Simulation summary

UTaO5F (P-1) | DFT-HSE06 | theoretical direct band gap: 3.95 eV
MgPbGe2Cl14 (P-3) | DFT-HSE06 | theoretical direct band gap: 2.85 eV
KSbO3 (R-3) | DFT-HSE06 | theoretical direct band gap: 4.81 eV
Ruddlesden-Popper Ba2PbO4 (I4/mmm) | DFT-HSE06 | theoretical direct band gap: 3.17 eV
Bi2O3 (I4/mmm) | DFT-HSE06 | theoretical direct band gap: 0.51 eV [measured: Bi2O3 (β, tetragonal, P-421c): band gap = 2.58 eV]
Tl2Zn3S4 (C222) | DFT-HSE06 | theoretical direct band gap: 2.44 eV | ρ_calc: 5.78 g/cm^3 | energy relative to the most stable decomposition products: 113 meV/atom
ZnMg3O4 (Cmmm) | DFT-HSE06 | theoretical direct band gap: 5.34 eV
thiogallate-type Al2CdS4 | DFT-HSE06 | theoretical direct band gap: 4.00 eV [measured: band gap = 4.2 eV (tetragonal, approximate)]
Ir2ZnSe4 (C2/m) | DFT-HSE06 | theoretical direct band gap: 0.70 eV
TaPbF9 (C2/c) | DFT-HSE06 | theoretical direct band gap: 2.78 eV
Cd2SiO4 (Fddd) | DFT-HSE06 | theoretical direct band gap: 3.32 eV
K2NiH4 (I4/mmm) | DFT-HSE06 | theoretical direct band gap: 3.08 eV
ThZnPN (P3m1) | HSE06+D3 | theoretical direct band gap: 2.44 eV | ρ_calc: 8.04 g/cm^3 | energy relative to the most stable decomposition products: 135 meV/atom
MgLiH3 (R-3) | DFT-HSE06 | theoretical direct band gap: 5.23 eV
TlAlF6 (P42/m) | DFT-HSE06 | theoretical direct band gap: 4.33 eV
Nb3YN6 (Cm) | DFT-r2SCAN | theoretical direct band gap: 2.06 eV
PtK2Br6 (P4/mnc) | DFT-HSE06 | theoretical direct band gap: 2.32 eV
In2TeO6 (P321) | DFT-HSE06 | theoretical direct band gap: 3.17 eV
SnZnMgSe4 (I-4) | DFT-HSE06 | theoretical direct band gap: 1.92 eV
Na3SbS4 (Cmc21) | DFT-r2SCAN | theoretical direct band gap: 2.42 eV
Ba3P4 (Fdd2) | DFT-HSE06 | theoretical direct band gap: 1.09 eV
TaS2Br2 (P-1) | HSE06+D3 | theoretical direct band gap: 2.42 eV | ρ_calc: 5.82 g/cm^3 | energy relative to the most stable decomposition products: 9 meV/atom
Sc2CCl2 (R3m) | DFT-HSE06 | theoretical direct band gap: 1.85 eV
PdCs2Br4 (P4/mmm) | DFT-HSE06 | theoretical direct band gap: 2.82 eV
ZnPr3PO4 (R-3m) | DFT-HSE06 (remark: 4f levels left out) | theoretical direct band gap: 2.19 eV
LiTa3O8 (C2/c) | DFT-HSE06 | theoretical direct band gap: 5.08 eV
SnZr2Ga4O12 (C2/m) | DFT-HSE06 | theoretical direct band gap: 4.38 eV
Mo2AcCsO8 (I-4) | DFT-HSE06 | theoretical direct band gap: 5.00 eV
Hf6CCl12 (R-3) | DFT-HSE06 | theoretical direct band gap: 1.15 eV
HfNI (R-3m) | DFT-HSE06 | theoretical direct band gap: 2.97 eV
SrBr2 (P4/n) | r²SCAN+rVV10 | theoretical direct band gap: 5.05 eV
Cs2SeS (Imm2) | DFT-HSE06 | theoretical direct band gap: 2.73 eV